Simulation summary

r2SCAN+rVV10//rev-vdW-DF2 gives the ALD surface step RhCl(CO)2* + Al* → Rh(CO)2* + AlCl* on Rh(211) with 5.6 nm⁻² of preadsorbed Al (lateral cell area: 1.07 nm²) (remark: the same calculation in rev-vdW-DF2 missed its lab check on clean surfaces' barriers; a ligand is bound by another atom than usual; an adsorbed state may be short-lived; it may split as it lands; the slab's lower magnetic state isn't used) an Ea relative to separately adsorbed reactants of 0.31 eV. rev-vdW-DF2 predicts that the reaction Ir(MeCp)(chd)* + O* → Ir(cyclo[CH2CHCHCHCHCH])(MeCp)* + OH* on Ir(100) (chd: 1,3-cyclohexadiene) (remark: this method missed its lab check; an adsorbate's ring lies on the surface, and has nearly left its metal; DFT didn't follow the whole path) has an Ea relative to separately adsorbed reactants of 0.64 eV. r2SCAN+rVV10//rev-vdW-DF2 predicts that the reaction Mo(CH2CHCH2)Cp(CO)2* + H* → Mo(CH2CHCH2)(CO)2* + CpH* on Mo(321) (remark: the same calculation in rev-vdW-DF2 missed its lab check; an adsorbate's ring lies on the surface, and has nearly left its metal; the barrier may be far too high, as the path may not begin at the reactant's lowest pose; only an estimate, as no saddle converged) has an Ea relative to separately adsorbed reactants of 1.38 eV. r2SCAN+rVV10//rev-vdW-DF2 predicts that the reaction Ta(CH3)3Cl2* + Si* → Ta(CH3)3Cl* + SiCl* on Si-terminated TaSi2(10-12) precovered with 11.8 Si per nm² (lateral cell area: 1.53 nm²) (remark: the same calculation in rev-vdW-DF2 missed its lab check on clean surfaces' barriers; the surface itself rearranges; the saddle has no imaginary mode on a rigid slab; the barrier may be too low, as DFT didn't follow the whole path; DFT didn't follow the whole path) has an Ea relative to separately adsorbed reactants of 1.16 eV. optB88-vdW//rev-vdW-DF2 gives the Ru(C2H5)F4* + H* → RuF4* + C2H6* step on the (110) surface of RuAl with mixed Al/Ru termination (remark: the same calculation in rev-vdW-DF2 missed its lab check; only an estimate, as no saddle converged) an Ea relative to separately adsorbed reactants of 1.96 eV. r2SCAN+rVV10//rev-vdW-DF2 predicts that the reaction Ru(dmpd)2* + O* → Ru(dmpd)* + CH3C(CH2)CHC(CH3)CH2O* on Ru(10-11) (dmpd: 2,4-dimethylpentadienyl) (remark: the same calculation in rev-vdW-DF2 missed its lab check; the path may rise further; a lower path, on which other bonds change too, may exist; only an estimate, as no saddle converged) has an Ea relative to separately adsorbed reactants of 0.65 eV. rev-vdW-DF2 gives the reaction NiCp(NO)* + H* → Ni(NO)* + CpH* on Al-terminated NiAl(100) (remark: this method missed its lab check; an adsorbate's ring lies on the surface, and has nearly left its metal; only an estimate, as no saddle converged) an Ea relative to separately adsorbed reactants of 1.97 eV. rev-vdW-DF2 predicts that the reaction Ti(CH3)Cl3* + H* → TiCl3* + CH4* on Si/Ti-terminated C54-TiSi2(131) (axes a < b < c) (remark: this method missed its lab check) has an Ea relative to separately adsorbed reactants of 0.79 eV.